Q: What does GGA-PBEsol give for TaGe (P213)?
A: The bulk modulus B_0 is 190 GPa.

Task: estimate the r2SCAN+U result for monoclinic MnSiO3 (manganese(II) metasilicate) (P21/c, No. 14).
Answer: bulk modulus B_0 83 GPa
As measured, it has a bulk modulus of 102 GPa (clinopyroxene P21/c).

Q: What does r²SCAN give for monoclinic TiO2 (titanium(IV) oxide) (P21/m, No. 11)?
A: The bulk modulus B_0 is 175 GPa.
In experiments on TiO2 (rutile, P42/mnm), the bulk modulus is 224 GPa.

Task: estimate the r²SCAN result for monoclinic B3O6Sb (C2, No. 5).
Answer: bulk modulus B_0 59 GPa

Task: estimate the r²SCAN result for tetragonal Cu4S4Ti (I-42m, No. 121).
Answer: bulk modulus B_0 84 GPa

Q: What does r²SCAN give for cubic perovskite NbO3Sr?
A: The bulk modulus B_0 is 190 GPa.

Task: estimate the r²SCAN result for tetragonal BiSc2Se (I41/amd, No. 141).
Answer: bulk modulus B_0 73 GPa

Q: What does r²SCAN give for hexagonal Ag2SmZn3 (P6/mmm, No. 191)?
A: The bulk modulus B_0 is 93 GPa.

Q: What does r2SCAN+rVV10 give for monoclinic Cs2Hf3Se6 (C2/m, No. 12)?
A: The bulk modulus B_0 is 43 GPa.

Q: What does r²SCAN give for Fe3Rh (Fm-3m)?
A: The bulk modulus B_0 is 205 GPa.

Task: estimate the r²SCAN result for orthorhombic ILaTe (Pmmn, No. 59).
Answer: bulk modulus B_0 12 GPa

Task: estimate the r2SCAN+rVV10 result for CaHg2Te3 (Cc).
Answer: bulk modulus B_0 35 GPa

Q: What does r²SCAN give for Ba2CaBi2 (Cmc21)?
A: The bulk modulus B_0 is 25 GPa.

Q: What does r²SCAN give for tetragonal In4Mg2Zr (I4/mmm, No. 139)?
A: The bulk modulus B_0 is 61 GPa.

Task: estimate the r2SCAN+U result for rhombohedral Mn2NiO24P6V3 (R3, No. 146).
Answer: bulk modulus B_0 136 GPa

Task: estimate the r²SCAN result for CeHf7O16 (P1).
Answer: bulk modulus B_0 212 GPa